m-phase Hf0.5Zr0.5O2 (P21/c) containing gadolinium at 12.5% and tantalum at 12.5% of all cations, zero pressure, one Hf12Zr12Gd4Ta4O64 SQS; r2SCAN meta-GGA; orientationally averaged static dielectric constant, clamped cell: 20.2; minimum principal value of the static relative permittivity tensor at fixed strain: 16.2; ε_2^S (static, ε_1^S ≤ ε_2^S ≤ ε_3^S, principal values): 21.1; largest principal static ε_r at constant strain: 23.1
beta-Si3N4, point defect Ir(Si), N↑ − N↓ equivalent to 1 μB at q = 0 and 2 μB at q = -1; DD-r²SCAN (remark: the spin is unsure; such values missed their lab check); PL band width W(0 K) for electron capture by the 0 state: 0.52 eV; spectral width of the emission at T = 0 K (h⁺ capture, initial q = -1): 0.51 eV
alpha-quartz SiO2 [P3_221], point defect Ir(i), net magnetization 0 μB (q = -1), 1 μB (q = -2), metastable geometry for q = -2; HSE06 hybrid DFT (remark: one vibration describes it poorly; from an extrapolated curve; such values missed their lab check); Huang–Rhys factor in charge state -2, starting from the geometry of charge state -1: 110
electron-attachment-induced fragmentation of vapor-phase GeOBr2 into GeBr2⁻ and neutral O; B2GP-PLYP-D3(BJ)//ωB97X-D3(BJ) (remark: not checked against measurements); E_th (thermochemical, 0 K): 1.84 eV
gaseous CCl2, name: dichloromethylene; binary-encounter-Bethe (BEB) theory on Hartree-Fock orbitals with an ωB97M-V threshold (remark: not checked against measurements); electron energy E_max at peak ionization cross section: 73 eV
gas-phase DEA reaction GeClI2 + e⁻ → GeI2 + Cl⁻; CCSD(T)//ωB97X-D3(BJ) (remark: not checked against measurements); E_th (thermochemical, 0 K): -1.36 eV
the aqueous reaction CH3C(O)OOH + H16Si10 (SMILES [SiH2]1[SiH]2[SiH2][SiH]3[SiH2][SiH]1[SiH2][SiH]([SiH2]2)[SiH2]3) → CH3COOH + H16OSi10 (SMILES O1[SiH2][SiH]2[SiH2][SiH]3[SiH2][SiH]1[SiH2][SiH]([SiH2]2)[SiH2]3), undissociated molecules at 1 mol/L in pure water, no explicit solvent; DLPNO-CCSD(T)/CBS//B3LYP-D4 plus ωB97M-V/SMD solvation (remark: checked against only a few measurements); Gibbs free energy change for the reaction at 25 °C: -468.9 kJ/mol
polar orthorhombic (Pca21) ZrO2 with Ga on 3.12% of the cation sites and Nb on 3.12% of the cation sites, zero pressure, one Zr30GaNbO64 SQS; r²SCAN+rVV10 (remark: not checked against measurements); average high-frequency dielectric constant ε_∞: 5.09
zinc-blende AlAs [F-43m], point defect Sr(Al); DD-RSH-CAM; shortest Sr–As bond length, q = +1: 2.92 Å; off-center displacement of Sr (charge state +1): 1.14 Å; shortest Sr–As bond length, q = 0: 2.82 Å; off-center displacement of Sr (charge state 0): 0.90 Å; shortest Sr–As bond length, q = -1: 2.78 Å; off-center displacement of Sr (charge state -1): 0.43 Å
otherwise H-covered Si(110), band of the Si-H stretch of SiH bonded to Ge and two Si (one mode per cell) at the reacting site before the step Cl* + H* → HCl(g) (at two bonded surface atoms (Ge-Cl and Ge-H)), 1.3 nm² cell; rev-vdW-DF2; d_avg of the bonds involved in the stretching mode: 1.505 Å
gas-phase reaction LaH3 + NH3 → LaH2(NH2) + H2; ωB97M-V//PBE0-D3(BJ) (remark: not checked against measurements); enthalpy change of the reaction at 298 K: -105.8 kJ/mol; ΔG_rxn at 298 K and 1 bar: -103 kJ/mol; ΔG_rxn at 500 K and 1 bar: -102 kJ/mol; ΔG_rxn at 700 K and 1 bar: -103 kJ/mol
amorphous gallium zinc oxide (1:5 Ga:Zn) with one O replaced by N, at an O position whose bonds measured 1.80 and 1.82 Å to Ga and 1.96 Å to Zn before the defect was introduced; HSE06 (relaxed in HSE06) (remark: a learned potential made the glass; not checked against measurements, and a related check on crystals missed; one site in one model; includes a lasting rearrangement of the glass); (0/+1) donor level below the conduction band: 1.67 eV; (−1/+1) transition level above the valence band: 1.41 eV; (0/+1) donor level above the valence band: 0.92 eV
zinc-blende SiGe, point defect Zn(Si), an ordered alloy, charge -2, atom: Ge with 1 Zn at 2.38 Å and 3 Si at 2.38 Å, 2.4 Å from the defect; HSE06 ΔSCF on r²SCAN geometries (remark: such values missed their lab check; one k-point can split like atoms by about 0.3 eV); ΔBE(Ge 2p) vs. defect-free bulk: -1.18 eV
hydrogenated amorphous SiCN with 21 atomic percent hydrogen (simulated as Si46N32C26H28), reaction Si-H + NH3 → Si-NH2 + H2 of one molecule with one Si-H bond, r(Si–H) = 1.49 Å, one bond selected for low E_TS, attacked Si CN = 1 (H) + 3 (N), leaving H CN = 1 (Si); rev-vdW-DF2 on r²SCAN+rVV10 geometries (remark: the same calculation in r2SCAN+rVV10 missed its lab check on reaction energies; the glass is a bond-switching model; this glass's gap and easiest reactions may be those of defects); net reaction energy (zero at infinitely separated molecule and glass, byproduct evolved as free gas, exothermic negative): -0.82 eV
SiI3_ads → SiI2_ads + I_ads on silicon-terminated NiSi2(111); harmonic transition-state theory on optB88-vdW//rev-vdW-DF2 (remark: the same calculation in rev-vdW-DF2 missed its lab check on barriers; an earlier saddle may be higher; no saddle was found on the path; a reactant or product has no intact minimum); log10(k_1/s⁻¹), forward step, T = 200 °C: 13.0; log10(k_1/s⁻¹), forward step, T = 300 °C: 13.1; log10(k_1/s⁻¹), forward step, T = 400 °C: 13.1
bare TiN(100) slab, tricarbonyl(1,3-cyclohexadiene)ruthenium adsorbed on a full inhibitor layer of bis(dimethylamino)dimethylsilane (bound by SiMe2(NMe2)2 → SiC4H12N* + C2H6N*; 1.1 per nm²), 1.78 nm² surface unit cell; r²SCAN+rVV10 (remark: not checked against measurements); non-dissociative adsorption energy (negative if bound): -0.97 eV
hcp Ti0.5Zr0.5 random solid solution with the (0001) plane displaced by (1/2)(1/3)[1-100], segregation not included; RPBE on r²SCAN geometries (remark: not checked against measurements); E_GSF: 243 mJ/m²
SiH2CH2CHCH2 on the silicon-terminated IrSi(011) surface, Miller index referred to axes b < a < c; rev-vdW-DF2; largest Si-H bond length inside the adsorbate: 1.78 Å
surface reaction C2H6* → 2 CH3* over the Si-terminated (112) plane of tetragonal WSi2; harmonic transition-state theory on RPBE//rev-vdW-DF2; common logarithm of the rate constant of the back reaction in s⁻¹ per site, at 300 °C and unit coverages: -15.0; reactive sticking coefficient at 300 °C (log10): -19.6
neutral Se atom interacting with a neutral I atom in vacuum, state: lowest found, energy reference: free atoms; scalar-relativistic PBE0 (remark: not checked against measurements); pair interaction energy at an interatomic distance of 1.3 Å: 64.52 eV; pair interaction energy at an interatomic distance of 1.4 Å: 43.00 eV; pair interaction energy at an interatomic distance of 1.5 Å: 28.02 eV; pair interaction energy at an interatomic distance of 1.6 Å: 17.64 eV; pair interaction energy at an interatomic distance of 1.8 Å: 5.680 eV; pair interaction energy at an interatomic distance of 2 Å: 0.354 eV
SrCu2As2 [I4/mmm], r2SCAN structure; r²SCAN + Boltzmann transport with a constant relaxation time (remark: this method missed its lab check on Hall coefficients for a constant mean free path); ordinary Hall coefficient for B ∥ a and ω_cτ ≪ 1 at 295 K (R_H < 0 for electrons): 7.72 ×10⁻¹⁰ m³/C; weak-field ordinary Hall constant at 295 K for a c-axis field (positive if hole-like): 1.29 ×10⁻¹⁰ m³/C; direction-averaged ordinary low-field Hall coefficient R_H at 295 K (negative for electrons): 5.57 ×10⁻¹⁰ m³/C
Cl adsorbed on clean Ir(111), coverage 11.8 nm⁻², removal of one surface atom as IrCl2(g), surface unit cell of 0.76 nm²; RPBE//r²SCAN+rVV10 (remark: not checked against measurements; a rebuilt layer, which a real surface needn't reach; an upper bound); E_removal (easiest site found, any ligands from the surface): 1.59 eV
antipolar orthorhombic Pbca Hf0.5Zr0.5O2 with 1.56% uncompensated O vacancies on the O sites, zero pressure, one Hf16Zr16O63 SQS; r2SCAN meta-GGA (remark: not checked against measurements); energy referenced to the polar Pca21 structure: -14.6 meV per formula unit
gas-phase reaction GeMe2(NH2)2 → GeMe2(NH2) + NH2; a collision-limit estimate on PBE0-D3(BJ) (remark: not checked against measurements); log10 of an upper bound on the high-pressure rate constant in s⁻¹ at 200 °C: -20.1; log10 of an upper bound on the high-pressure rate constant in s⁻¹ at 300 °C: -13.3; log10 of an upper bound on the high-pressure rate constant in s⁻¹ at 400 °C: -8.6